Calculated properties

[DFT-HSE06] vacant oxygen site near the boundary between the HfO2 overlayer and indium-terminated InP(001), 2.1 Å into the amorphous HfO2 from interface 1, the upper cation-terminated (001) face of InP against HfO2, at a site bonded to 3 Hf (remark: one site in one model; this method missed its lab check): Fermi-contact term A_iso for In-115, atom of highest spin density, q = +1 = 3253.1 MHz
[DFT-HSE06] an As vacancy near the interface of pseudomorphic In0.5Al0.5As on In0.5Ga0.5As(001), 2.2 Å into the In0.5Al0.5As from interface 1, at a site bonded to 2 Al + 2 In (remark: one site in one model; this method missed its lab check): Fermi-contact term A_iso for In-115, atom of highest spin density, q = +2 = 434.1 MHz